| Formula | Case | Theory | Remark | Calculated mean energy of the second-lowest majority-spin V d level in the gap above the valence band edge [eV] | Calculated bottom of the second-lowest majority-spin V d level in the gap (above the valence band edge) [eV] | Calculated top of the second-lowest majority-spin V d level in the gap (above the valence band edge) [eV] | Occupation of the second-lowest majority-spin V d level in the band gap [%] | Share on V of the second-lowest majority-spin V d level in the gap [%] |
|---|---|---|---|---|---|---|---|---|
| HfS2 (P-3m1) with V on 11.1% of the Hf sites (1.7×10²¹ cm⁻³) | bulk layered crystal, periodic array of neutral dopants, at the undoped r2SCAN+rVV10 lattice, no spin-orbit coupling | HSE06 on r2SCAN+rVV10 geometries | not checked against measurements | 1.28 | 1.20 | 1.30 | 0.0 | 77 |